{"formula": "Sr2ZnF6", "sg": "Cmce", "xc": "r2SCAN", "remark": "has imaginary modes", "most negative phonon frequency [cm-1]": -65, "largest phonon frequency in the Brillouin zone [cm-1]": 536, "highest long-wavelength LO phonon frequency ω_LO [cm-1]": 536}
{"formula": "SrAg2MnV2O8", "sg": "C2/c", "xc": "r²SCAN+U", "remark": "has imaginary modes", "most negative phonon frequency [cm-1]": -25, "largest phonon frequency in the Brillouin zone [cm-1]": 914}
{"formula": "In3SiF7", "sg": "Cm", "xc": "r²SCAN+rVV10", "remark": "has imaginary modes", "most negative phonon frequency [cm-1]": -56, "largest phonon frequency in the Brillouin zone [cm-1]": 763, "highest long-wavelength LO phonon frequency ω_LO [cm-1]": 763}
{"formula": "Ir4Ge5", "sg": "P-4c2", "xc": "r2SCAN", "remark": "has imaginary modes", "most negative phonon frequency [cm-1]": -36}